Computed values

Formula & Symmetry & Method & Remark & Result \\
\hline
Hf$_3$Se$_2$S$_3$Te & No. 1 & r²SCAN+D3(BJ) & - & average volume per atom 25.2 A^3/atom \\
AlGa$_2$Y$_2$Sb$_5$ & No. 160 & vdW-DF & doubtful: it includes the strain energy of another functional's geometry & E$_{form}$ -0.33 eV atom⁻¹ \\
WTa$_5$ & No. 10 & PET-MAD-S 1.6 (machine-learned potential) & - & Γ-point frequency of the computational cell's topmost phonon branch 150.0 cm-1 \\
AgNiTe2 & R-3m & AM05 & - & calculated bandgap 0.00 eV \\
K2ZnF4 & I4/mmm & B3PW91 & - & calculated bandgap 6.96 eV \\
Sn$_3$S$_5$Se & No. 8 & r²SCAN+D3(BJ) & doubtful & electron band mass 0.42 m_0 \\
2H-VTe2 & P63/mmc & rVV10 & - & DOS within ~0.2 eV of E$_F$ 0.332 states/eV per atom; spin polarization ratio near the Fermi energy -41.52 %; maximum spin magnetic moment on a single atom 1.011 Bohr magnetons \\
In$_6$CuCo$_2$Pd$_3$ & No. 148 & SevenNet-l3i5 (machine-learned potential) & - & average volume per atom 19.8 A^3/atom \\